Fe2Rh8Zn2SnPb3 (space group I4/mmm), +1.6% uniaxial strain along [001]
functional: HSE12s
remark: doubtful: the run may have ended in a false, metastable or unconverged electronic or spin state
net spin moment: 0.55 Bohr magnetons per atom

FeIr3 intermetallic (space group No. 221), under uniaxial strain of +1.6% in the [001] direction
functional: WC
net spin moment: 0.00 Bohr magnetons per atom

vanadium chromium oxide (VCrO2) (space group No. 166), uud state
functional: PBEsol
net spin moment: 0.21 Bohr magnetons per atom

MnCo2Ni5 intermetallic (space group No. 65)
functional: vdW-DF-C09
net spin moment: 1.11 Bohr magnetons per atom

molybdenum vanadium telluride (MoVTe4) (space group No. 164)
functional: LDA
net spin moment: 0.10 Bohr magnetons per atom

MnCoZrSi2 (space group I-4m2)
functional: HSE12s
net spin moment: 0.97 Bohr magnetons per atom

lanthanum cobalt germanide (LaCoGe) (space group No. 129), -1.5% isotropic strain within the (001) plane
functional: r2SCAN
remark: doubtful: it relaxed to a cell whose proportions differ from the given one's by over 8%
net spin moment: 0.39 Bohr magnetons per atom

Cr4Al3 (space group I4/mmm), -0.8% biaxial strain in the (001) plane
functional: TASK
remark: doubtful
net spin moment: 0.14 Bohr magnetons per atom